When SrLa2HfO6 [P21/c] (applied [001]–[010] shear of +1.2%) is calculated with MACE-MPA-0 (machine-learned potential), the strain energy per atom is 0.339 meV per atom and the shear stress τ is 0.582 GPa. We ran PBEsol on Cs2ClBr [P4/mmm] (+2.4% (001) biaxial strain) and found that its V/N is 37 Å3/atom. When 1T-HfSe2 [P-3m1] (+1.6% biaxial strain in the (0001) plane, other dimensions held) is calculated with PBE+D3(BJ) (remark: without LO-TO splitting), the highest phonon wavenumber at q = 0 (without LO–TO splitting) is 211 cm-1. When SnPbSi6 [R3m] is calculated with PBE0, the computed band-gap energy is 0.6 eV. When ScCd2SbO6 [Fm-3m] is calculated with PBEsol, the enthalpy of formation is -1.6 eV atom⁻¹. We ran HSE06 on Bi2O2Se [I4/mmm] and found that its computed Eg^dir is 2.233 eV. We ran LDA on Ba2H3NO6 [P-62m] and found that its computed band-gap energy is 2.7 eV. We ran r2SCAN on CsCl-type RuSi [Pm-3m] (at 3 GPa) (remark: doubtful) and found that its DOS within ~0.2 eV of EF is 0.098 states/eV per atom. We ran PBE on Hf4ZrC5 [I4/mmm] (remark: without LO-TO splitting) and found that its highest phonon wavenumber at q = 0 (without LO–TO splitting) is 598 cm-1. When Ru3Pt [Imm2] is calculated with PBE, the V/N is 14 Å3/atom. We ran r2SCAN on a sheet of GeSb2Se4 (remark: doubtful) and found that its ionisation energy is 4.9 eV. We ran r2SCAN on ScInN2 [P4/mmm] (ε = +1% along [110], all other strain components zero) and found that its strain energy per atom is 1.044 meV per atom and its longitudinal stress in uniaxial tension (+) or compression (−) is 3.196 GPa. When Hf3ZrO8 [I-42m] is calculated with PBE, the mass density is 9.238 g/cm³, the average distance from each atom to its closest neighbor is 2.064 Å, the length of lattice vector a is 5.087 Å, the c is 10.48 Å and the avg. NN distance at the Zr site (4 neighbors) is 2.080 Å. We ran Stillinger-Weber (force field) on Hg2SSe [P3m1] (ε = +2% along [0001], all other strain components zero) and found that its strain energy per atom is 3.052 meV per atom and its longitudinal stress in uniaxial tension (+) or compression (−) is 1.825 GPa. We ran RPBE on a two-dimensional structure of NbSnS4 and found that its workfunction is 5.6 eV. We ran PBEsol on Ga2AlInAsBi3 [Cm] and found that its V/N is 31 Å3/atom.